Relaxed structures from a DFT study of these cases:
- solid C16H36N2O2Sb2 (SMILES CC(C)(C)[O][Sb]12=[Sb]([O]C(C)(C)C)([N]1C(C)(C)C)[N]2C(C)(C)C); molecular crystal
- gaseous C16H36N2O2Sb2 (SMILES CC(C)(C)[O][Sb]12=[Sb]([O]C(C)(C)C)([N]1C(C)(C)C)[N]2C(C)(C)C)

They can include metastable forms, forms that only their symmetry keeps from distorting, and reference structures, such as a clean host or a free molecule. Many lattices were held, and may come from another functional.

The crystal (C16H36N2O2Sb2), relaxed in rev-vdW-DF2 with the lattice free:
{"group": "P2_1/c", "cell": {"a": 11.178, "b": 8.701, "c": 11.709, "beta": 108.86}, "sites": [["C", "4e", 0.0497, 0.6622, 0.3384], ["C", "4e", 0.1331, 0.7266, 0.9328], ["C", "4e", 0.196, 0.6866, 0.5517], ["C", "4e", 0.2356, 0.6612, 0.8855], ["C", "4e", 0.3106, 0.1917, 0.2565], ["C", "4e", 0.3448, 0.144, 0.732], ["C", "4e", 0.4101, 0.063, 0.8519], ["C", "4e", 0.4316, 0.1442, 0.6539], ["H", "4e", 0.0004, 0.2259, 0.2449], ["H", "4e", 0.0221, 0.1081, 0.1282], ["H", "4e", 0.1058, 0.57, 0.3156], ["H", "4e", 0.1232, 0.6361, 0.5854], ["H", "4e", 0.1924, 0.5948, 0.8022], ["H", "4e", 0.2439, 0.1944, 0.3082], ["H", "4e", 0.2534, 0.7338, 0.1212], ["H", "4e", 0.2565, 0.5923, 0.5387], ["H", "4e", 0.2661, 0.1285, 0.1716], ["H", "4e", 0.2918, 0.7452, 0.3651], ["H", "4e", 0.3008, 0.5853, 0.9531], ["H", "4e", 0.3461, 0.0584, 0.9064], ["H", "4e", 0.3906, 0.2118, 0.5706], ["H", "4e", 0.3952, 0.1268, 0.3087], ["H", "4e", 0.4359, 0.5554, 0.3363], ["H", "4e", 0.4462, 0.0255, 0.6282], ["H", "4e", 0.4752, 0.6936, 0.7967], ["H", "4e", 0.4969, 0.1246, 0.9038], ["N", "4e", 0.0542, 0.5991, 0.9501], ["O", "4e", 0.2312, 0.0562, 0.6743], ["Sb", "4e", 0.111, 0.1192, 0.5099]]}

A free molecule (16 C, 36 H, 2 N, 2 O and 2 Sb atoms), relaxed in rev-vdW-DF2:
58
pbc="F F F"
H 3.246 2.993 -1.367
H 1.803 3.978 -0.986
H 2.834 4.413 -2.37
H -0.255 3.832 -2.479
H -0.23 2.775 -3.922
H 0.719 4.288 -3.899
H 3.279 1.531 -3.438
H 2.842 2.926 -4.472
H 1.843 1.442 -4.491
H -3.246 -2.993 1.367
H -1.803 -3.978 0.986
H -2.834 -4.413 2.37
H 0.255 -3.832 2.479
H 0.23 -2.775 3.922
H -0.719 -4.288 3.899
H -3.279 -1.531 3.438
H -2.842 -2.926 4.472
H -1.843 -1.442 4.491
H 3.281 -1.26 1.308
H 2.014 -1.716 2.49
H 3.415 -0.763 3.02
H 0.635 1.78 2.898
H 1.812 0.98 3.975
H 0.389 0.076 3.348
H 3.547 1.166 0.599
H 3.672 1.66 2.319
H 2.464 2.421 1.26
H -3.281 1.26 -1.308
H -2.014 1.716 -2.49
H -3.415 0.763 -3.02
H -0.635 -1.78 -2.898
H -1.812 -0.98 -3.975
H -0.389 -0.076 -3.348
H -3.547 -1.166 -0.599
H -3.672 -1.66 -2.319
H -2.464 -2.421 -1.26
O 1.118 1.495 -1.993
O -1.118 -1.495 1.993
N 1.078 0.14 0.711
N -1.078 -0.14 -0.711
C 2.415 3.565 -1.806
C 0.381 3.435 -3.288
C 2.44 2.11 -3.852
C -2.415 -3.565 1.806
C -0.381 -3.435 3.288
C -2.44 -2.11 3.852
C 2.712 -0.918 2.186
C 1.153 0.827 3.103
C 2.974 1.469 1.488
C -2.712 0.918 -2.186
C -1.153 -0.827 -3.103
C -2.974 -1.469 -1.488
C 1.574 2.66 -2.715
C -1.574 -2.66 2.715
C 1.956 0.381 1.866
C -1.956 -0.381 -1.866
Sb -0.004 1.561 -0.309
Sb 0.004 -1.561 0.309
